First-principles data

PBEsol predicts that ZrTaRu<sub>2</sub> (P4/mmm) (+1.2% uniaxial deformation along [100]) has a density of states N(E) averaged over approximately E<sub>F</sub> ± 0.2 eV of 0.864 states/eV per atom, a mean magnitude of the group velocity on the Fermi surface of 3.260 10⁵ m/s, an E<sub>strain</sub> of 1.824 meV atom⁻¹ and a σ<sub>uniaxial</sub> (tensile > 0) of 2.549 GPa. r2SCAN predicts that Nb<sub>3</sub>Cr<sub>2</sub> (P4/mmm) has a density of states N(E) averaged over approximately E<sub>F</sub> ± 0.2 eV of 0.987 states/eV per atom. MS2 gives Y2Hf2Rh3 (R-3m) a density of states N(E) averaged over approximately E<sub>F</sub> ± 0.2 eV of 0.560 states/eV per atom. OFR2 gives Ta<sub>3</sub>Sn (Pm-3n) a density of states N(E) averaged over approximately E<sub>F</sub> ± 0.2 eV of 1.133 states/eV per atom. r2SCAN predicts that BaSrRhGe (R3m) (-1% biaxial strain in the (0001) plane) has a density of states N(E) averaged over approximately E<sub>F</sub> ± 0.2 eV of 0.990 states/eV per atom, an E<sub>strain</sub> of 2.172 meV atom⁻¹ and an average in-plane normal stress (+ tensile, − compressive) of -0.913 GPa. LDA gives VZrCN (P4mm) (with the lattice vectors of TiZrCN) a density of states N(E) averaged over approximately E<sub>F</sub> ± 0.2 eV of 0.566 states/eV per atom. PBEsol gives Pt<sub>3</sub>S<sub>3</sub>TeSe<sub>2</sub> (Cm) (+1.6% (001) biaxial strain) a density of states N(E) averaged over approximately E<sub>F</sub> ± 0.2 eV of 0.155 states/eV per atom, an E<sub>strain</sub> of 4.178 meV atom⁻¹ and an average in-plane normal stress (+ tensile, − compressive) of 2.039 GPa. WC gives HgIn<sub>7</sub> (Fm-3m) a density of states N(E) averaged over approximately E<sub>F</sub> ± 0.2 eV of 0.400 states/eV per atom. r2SCAN predicts that TaVSi2As2 (P4mm) (+3.6% biaxial strain in the (110) plane, other dimensions held) has a density of states N(E) averaged over approximately E<sub>F</sub> ± 0.2 eV of 0.249 states/eV per atom, an E<sub>strain</sub> of 45.65 meV atom⁻¹ and an average in-plane normal stress (+ tensile, − compressive) of 12.04 GPa. HSE06 gives InAlPSb (P2<sub>1</sub>/m) (-2% (001) biaxial strain) a density of states N(E) averaged over approximately E<sub>F</sub> ± 0.2 eV of 0.218 states/eV per atom and an average in-plane normal stress (+ tensile, − compressive) of -2.410 GPa. HSEsol gives V<sub>5</sub>ZnC<sub>2</sub> (Immm) a density of states N(E) averaged over approximately E<sub>F</sub> ± 0.2 eV of 0.344 states/eV per atom. AM05 predicts that Si<sub>5</sub>Ge<sub>3</sub>C<sub>2</sub> (Cm) has a density of states N(E) averaged over approximately E<sub>F</sub> ± 0.2 eV of 0.069 states/eV per atom. PBEsol gives Fe3Al5 (P4/mmm) (remark: doubtful: the average over energy may be far from the value at the Fermi level itself, and can even change the other way) a density of states N(E) averaged over approximately E<sub>F</sub> ± 0.2 eV of 0.672 states/eV per atom. r2SCAN gives TlKIn<sub>2</sub>O<sub>2</sub> (Cm) (P = 2 GPa) a density of states N(E) averaged over approximately E<sub>F</sub> ± 0.2 eV of 0.079 states/eV per atom. r2SCAN+SOC gives MgZnPb (P6<sub>3</sub>/mmc) a density of states N(E) averaged over approximately E<sub>F</sub> ± 0.2 eV of 0.322 states/eV per atom. LAK gives Co<sub>2</sub>PdSi<sub>2</sub> (P4/mbm) (+2.4% (100) biaxial strain) a density of states N(E) averaged over approximately E<sub>F</sub> ± 0.2 eV of 0.533 states/eV per atom. optB88-vdW predicts that Ti<sub>2</sub>PtAl<sub>3</sub> (Cmmm) has a density of states N(E) averaged over approximately E<sub>F</sub> ± 0.2 eV of 0.674 states/eV per atom. r2SCAN+rVV10 predicts that 1T-WS<sub>2</sub> (P-3m1) has a density of states N(E) averaged over approximately E<sub>F</sub> ± 0.2 eV of 0.372 states/eV per atom, a mean magnitude of the group velocity on the Fermi surface of 4.514 10⁵ m/s, a Voigt–Reuss–Hill shear modulus of 37.46 GPa, a VRH Young's modulus of 90.68 GPa, an E − E_2H of 315.7 meV atom⁻¹ and a ν<sub>H</sub> of 0.210. In experiments on WS2 (P63/mmc), the Young's modulus is 302.4 GPa (monolayer). PBEsol predicts that VAg<sub>3</sub> (I4/mmm) (remark: not the ground state) has a density of states N(E) averaged over approximately E<sub>F</sub> ± 0.2 eV of 1.206 states/eV per atom, a mean magnitude of the group velocity on the Fermi surface of 2.011 10⁵ m/s, a spin polarization near E<sub>F</sub> of 55.95 %, a Voigt–Reuss–Hill shear modulus of 41.56 GPa, a VRH Young's modulus of 111.3 GPa and an elastic modulus C<sub>11</sub> of 144.8 GPa. LAK predicts that Ga2AlN2As (Imm2) has a density of states N(E) averaged over approximately E<sub>F</sub> ± 0.2 eV of 0.050 states/eV per atom. optB88-vdW predicts that Hf<sub>4</sub>B<sub>2</sub>GeZn (P-6m2) has a density of states N(E) averaged over approximately E<sub>F</sub> ± 0.2 eV of 0.617 states/eV per atom. revTPSS predicts that SnSi<sub>8</sub>C (R3m) (P = 6 GPa) has a density of states N(E) averaged over approximately E<sub>F</sub> ± 0.2 eV of 0.164 states/eV per atom. HSE12s predicts that CsCuAs (C2/m) (ε<sub>biax</sub> = -1.5% in the (100) plane, all other strains zero) has a density of states N(E) averaged over approximately E<sub>F</sub> ± 0.2 eV of 0.311 states/eV per atom. SOGGA gives La<sub>2</sub>Zn<sub>5</sub>Al<sub>3</sub> (P-4m2) (remark: doubtful) a density of states N(E) averaged over approximately E<sub>F</sub> ± 0.2 eV of 0.383 states/eV per atom. r2SCAN predicts that VMnIrRh (Pmmm) (remark: doubtful) has a density of states N(E) averaged over approximately E<sub>F</sub> ± 0.2 eV of 0.944 states/eV per atom, a mean magnitude of the group velocity on the Fermi surface of 3.538 10⁵ m/s, a spin polarization near E<sub>F</sub> of -29.58 %, a Voigt–Reuss–Hill shear modulus of 107.7 GPa, a VRH Young's modulus of 275.7 GPa and a largest atomic spin magnetic moment of 3.420 μB. HSE06 predicts that TaPbSe<sub>2</sub> (P6<sub>3</sub>/mmc) has a density of states N(E) averaged over approximately E<sub>F</sub> ± 0.2 eV of 0.380 states/eV per atom. BLYP predicts that Rh5Al3 (Cmmm) (+1% biaxial strain in the (010) plane) has a density of states N(E) averaged over approximately E<sub>F</sub> ± 0.2 eV of 0.626 states/eV per atom. WC predicts that SrCo3O4 (Cmmm) has a density of states N(E) averaged over approximately E<sub>F</sub> ± 0.2 eV of 1.026 states/eV per atom, a spin polarization near E<sub>F</sub> of -92.89 % and a largest atomic spin magnetic moment of 2.049 μB. PBEsol predicts that Ti<sub>5</sub>In<sub>2</sub> (C2/m) (-1% uniaxial deformation along [001]) has a density of states N(E) averaged over approximately E<sub>F</sub> ± 0.2 eV of 1.049 states/eV per atom, an E<sub>strain</sub> of 0.742 meV atom⁻¹ and a σ<sub>uniaxial</sub> (tensile > 0) of -1.022 GPa. r2SCAN predicts that La<sub>2</sub>CoNiCu<sub>2</sub>Si<sub>4</sub> (P4mm) (+3% (110) biaxial strain) (remark: doubtful) has a density of states N(E) averaged over approximately E<sub>F</sub> ± 0.2 eV of 0.510 states/eV per atom. r2SCAN predicts that Ti<sub>2</sub>AuAg (Pmm2) has a density of states N(E) averaged over approximately E<sub>F</sub> ± 0.2 eV of 0.760 states/eV per atom, a mean magnitude of the group velocity on the Fermi surface of 3.632 10⁵ m/s, a spin polarization near E<sub>F</sub> of 2.72 %, a largest atomic spin magnetic moment of 0.940 μB and a ΔE (vs. Pmma phase) of 46.25 meV atom⁻¹. r2SCAN predicts that hcp Ru has a density of states N(E) averaged over approximately E<sub>F</sub> ± 0.2 eV of 0.762 states/eV per atom and a mean magnitude of the group velocity on the Fermi surface of 7.166 10⁵ m/s.